When the (11-20) surface of YTeCl in P63mc (4.2 Å film) is calculated with HSE06@PBE, the electron affinity (EA) is 3.22 eV.